* InSn (space group No. 59), (001) surface, 20.1 Å slab: rev-vdW-DF2 (remark: doubtful: it includes the strain energy of another functional's geometry) surface formation energy 0.6 J m⁻²
* RhPdZnGa, (110) film, about 8 Å thick, with Sn for the outermost Ga: HSE06 hybrid DFT calculated VBM–CBM gap 0.0 eV
* In₂Ga₃P₂Sb₃ (space group No. 8), (010) surface, 6.4 Å slab: PBEsol+D3(BJ) E_vac − E_CBM 4.6 eV
* Ti₂WNi (space group No. 123): EAM (force field) c44 97.13 GPa, Poisson's ratio (Hill) 0.324, polycrystalline P-wave velocity 5.259 km/s, shear sound speed (polycrystalline) 2.683 km/s, Debye temperature derived from elastic moduli 358.3 K